When Cd3Zn12MnSe16 (No. 217) is calculated with HSE, the calculated band gap is 2.08 eV.
When Sr4Al6MoO16 (No. 119) is calculated with r²SCAN, the average volume per atom is 15.7 Å^3/atom.
When CdGaSbS (No. 31) is calculated with r2SCAN+rVV10, the hydrogenic acceptor binding energy is 45.7 meV, the hydrogenic acceptor radius is 11.4 Å, the hydrogenic donor ionization energy ED is 7.6 meV, the effective donor Bohr radius aD is 76.4 Å and the static permittivity εs in the screened Coulomb potential of a point charge is 12.4.
When the (001) face of Ca3Ga2P4 (No. 15) is calculated with r2SCAN+rVV10, the surface formation energy is 0.85 J m-2.